| formula | symmetry | system | theory | remark | result | experiment |
|---|---|---|---|---|---|---|
| S2Sr | C2/c | - | r2SCAN meta-GGA | - | formation energy from the elements -1.62 eV atom⁻¹ | - |
| Na3O4P | Pbcm | - | a learned potential, harmonic, on a structure that the potential relaxed and DFT didn't | - | lowest zone-center optical phonon frequency (MLIP, imaginary shown as negative) -44 cm^-1; MLIP highest zone-center phonon frequency without the non-analytical correction 1094 cm^-1; phonon ω_min over cell-doubling q (ML potential, < 0 if imaginary) -33 cm^-1; wavenumber of the largest imaginary mode from a machine-learned force field (written as negative, 0 if absent) -44 cm^-1; highest phonon frequency from a machine-learned interatomic potential 1130 cm^-1 | - |
| HgZn(SeCN)4 | I-4 | - | r2SCAN meta-GGA | - | formation energy from the elements 0.18 eV atom⁻¹ | - |
| K6PtTe2 | Fm-3m | - | DFT (PBE) | - | magnetic moment 0.00 μ_B/atom | - |
| LaPtSn | P-62m | - | PBEsol with the coupling to phonons | - | γ 2.17 mJ/(mol K²) | - |
| AsKSn | P63mc | - | r2SCAN+rVV10 with independent particles and r2SCAN+rVV10's gap, where absorption reaches 1 per μm | by direct transitions alone, 0.41 eV above the indirect gap | photon energy at α = 1 × 10⁴ cm⁻¹ 1.16 eV | - |
| TiNb2 | Cmcm | - | r2SCAN meta-GGA | - | theoretical band gap 0.00 eV | - |
| AlAsS4 | I-4 | - | r2SCAN meta-GGA | - | electron band mass 0.68 m0 | - |
| Bi2Fr2Sn | Ibam | - | r2SCAN+rVV10 | - | theoretical band gap 0.41 eV | - |
| AsK3Se4 | R3c | temperature: 300 | Boltzmann equation in PET-MAD, on a structure that the potential relaxed and DFT didn't | - | MLIP-BTE fraction of phonon thermal conductivity arising from intermode tunneling at room temperature 46 %; 4-phonon scattering normalised by total scattering for heat-transporting modes at room temperature (phonon Boltzmann equation, MLFF) 23 %; κ-weighted median phonon MFP (MLIP, BTE, 300 K) 2.1 nm | - |
| beta-CdIn2Se4 | I-4 | - | DD-r2SCANH with spin-orbit coupling | - | theoretical band gap 2.06 eV | band gap 1.3 eV (β, indirect, absorption edge) |
| LiPt2Zn | Fm-3m | - | r2SCAN meta-GGA | - | electrical resistivity due to phonon scattering at room temperature in the direction of highest conductivity, calculated with r²SCAN 4.23 micro-ohm cm; r2SCAN electrical resistivity anisotropy ratio (max/min) 1; r2SCAN electron-phonon resistivity at 77 K in the Ziman approximation 0.82 micro-ohm cm; phonon-limited (1/ρ)(dρ/dT) at room temperature from r2SCAN 0.36 % per K; τ_Drude (300 K, r2SCAN) 24.1 fs; Drude plasma frequency calculated with r2SCAN 6.94 eV | - |
| Cs3O2Rb | R-3m | - | r2SCAN meta-GGA | - | formation energy from the elements -1.09 eV atom⁻¹ | - |
| InMgSr | Pnma | - | r2SCAN meta-GGA | - | magnetic moment 0.00 μ_B/atom | - |
| cubic antiperovskite Ca3GeO | Pm-3m | - | r2SCAN meta-GGA | - | calculated density 3.34 g/cm³; decomposition energy ΔE_d (compound minus competing phases) -20 meV/atom; cohesive energy per atom 4.34 eV atom⁻¹ | - |
| Sc2OCl2 | R-3m | - | r2SCAN+rVV10 | - | formation energy from the elements -2.70 eV atom⁻¹ | - |
| Pt2CdGa | P4/mmm | - | r2SCAN meta-GGA | - | formation energy from the elements -0.44 eV atom⁻¹ | - |
| Ba2O6TaTb | I4/m | - | r2SCAN meta-GGA | 4f levels left out | theoretical band gap 4.10 eV | - |
| Ag2TmZn | Fm-3m | - | r2SCAN meta-GGA | - | calculated density 9.92 g/cm³; decomposition energy ΔE_d (compound minus competing phases) 100 meV/atom; N(E_F) 0.55 per eV per atom | - |
| LiO8TbW2 | P2 | - | r2SCAN meta-GGA | - | ε_inf 4.10; min. optical phonon freq. (Γ point) 54 cm^-1; highest optical phonon frequency for q → 0 including the nonanalytic term 932 cm^-1; average frequency ω_avg of the polar lattice vibrations 76 cm^-1 | - |
| CoCuMn2O6 | R3 | - | r2SCAN+U | - | mean atomic volume 9.6 Å³/atom | - |
| Br6Rb2S | Fm-3m | - | derived from G0W0 from r2SCAN (with r2SCAN's spin-orbit coupling added) | - | theoretical absolute difference between the G0W0+SOC band gap and 1.7 eV 0.91 eV | - |
| Cu3Hg5Zr | I4mm | - | r2SCAN+rVV10 | - | magnetic moment 0.00 μ_B/atom | - |
| KNO3 | Pmmn | - | r2SCAN meta-GGA | - | formation energy from the elements -1.05 eV atom⁻¹ | KNO3 (α, orthorhombic, G0_2, Pnma): formation enthalpy -494.63 kJ/mol (298 K) |